[r2SCAN] TiSi31C32 (P-43m, #215), (211) facet (remark: may be polar): surface energy per unit area = 3.8 J/m^2
[Boltzmann equation in PET-MAD, on a structure that the potential relaxed and DFT didn't] Rb6Zn3V4S16 (I-43d), temperature: 300: off-diagonal fraction κOD/κL at 300 K (phonon Boltzmann transport, MLFF) = 38.86 %, four-phonon scattering fraction for heat-carrying phonons at 300 K (BTE, MLIP) = 7.0 %, phonon mean free path at which the normalized cumulative κL reaches 0.5 (BTE with an MLFF, T = 300 K) = 36.8 nm, κ_lat (a axis, 300 K, MLIP-BTE) = 0.55 W m-1 K-1, MLIP-based phonon thermal conductivity in the b direction at 300 K from Boltzmann transport theory = 0.55 W m-1 K-1, c-axis phonon thermal conductivity κph at T = 300 K (Boltzmann transport equation, MLFF) = 0.55 W m-1 K-1
[r2SCAN+rVV10] Rh3IrS6 (P-1, #2): volume per atom = 16 A^3/atom
[r2SCAN] MnCo3 (P4/mmm, #123), (112) facet: WF = 4.3 eV
[r2SCAN+U] BaCuVO4 (P21): theoretical VBM–CBM gap = 2.4 eV
[r2SCAN, for the best-conducting or the mean polarisation] GaMo4O6 (P4/mbm, #127) (remark: above a zero of ε1 at 1.18 eV that is too damped to count): lowest plasmon energy for the electric field along the most conductive direction or averaged over directions = 12.84 eV
[r2SCAN with independent particles and HSE06's gap] ZnTaNbO6 (P1, #1), gap: HSE06, wavelength: 589, thickness: 500: difference in optical absorption threshold between polarizations = 0.15 eV, α at λ = 589 nm = 0.00 per μm, photovoltaic efficiency limit for an absorber thickness of 500 nm = 0.0 %, high-frequency dielectric constant ε∞ in the independent-particle approximation = 4.09, Abbe no. = 32.5
[r2SCAN+U] KLa2CuO4 (P-3m1, #164): bulk modulus B0 = 81 GPa
[r2SCAN] Ti2V5C4N3 (R-3m, #166): bulk modulus B0 = 312 GPa
[r2SCAN+rVV10] Y2BiO2 (Cmce, #64), (312) facet (remark: perhaps lowered by a distortion): surface energy per unit area = 1.0 J/m^2
[HSEsol] BiAsO3 (Cc, #9): theoretical VBM–CBM gap = 3.6 eV
[r2SCAN] OsSi7 (R-3, #148), (11-20) facet: surface energy per unit area = 1.3 J/m^2